1. low-density amorphous InGaZnO$_{4}$ (5.53 g/cm³), Zn atom (bonded to 4 O; 3.36 Å from the defect) at an O vacancy holding one H (charge -1; as H on metal; the missing O was bonded to 1 Ga and 2 Zn; nearest metals Ga at 1.6 Å, Zn at 2.4 Å, Zn at 2.8 Å, Zn at 3.3 Å and Ga at 3.3 Å): r2SCAN (remark: not checked against measurements; a learned potential made the glass; metals trap two of the electrons, and in HSE06 such forms are almost never as stable as charge +1; without the cell's charged background, about 0.2 eV higher per unit of positive charge; with the core hole its sign may differ) initial-state Zn 1s binding-energy shift (relative to its element's mean in the defect-free film) 0.36 eV, initial-state Zn 1s binding-energy shift (relative to the same atom without the defect) 0.41 eV